{"formula": "V_O + NH complex near the a-HfO2/a-SiO2 interface", "case": "5.5 Å into the a-SiO2 from interface 1", "xc": "TASK", "remark": "one site in one model; one charge is only metastable; the same calculation in HSE06 missed its lab check", "Fermi level above the amorphous HfO2 VBM at which charge states +2 and +1 have equal formation energy [eV]": -0.99, "Fermi level above the amorphous HfO2 VBM at which charge states +1 and 0 have equal formation energy [eV]": -0.17}
{"formula": "oxygen vacancy near the a-HfO2/a-Al2O3 interface", "case": "1.9 Å into the a-HfO2 from interface 1", "xc": "HSE06", "remark": "one site in one model; the glass itself may hold the carrier; the defect moves or rebonds away from this site; a lower structure may be missing; this method missed its lab check", "Fermi level above the amorphous HfO2 VBM at which charge states +2 and -2 have equal formation energy [eV]": 4.60}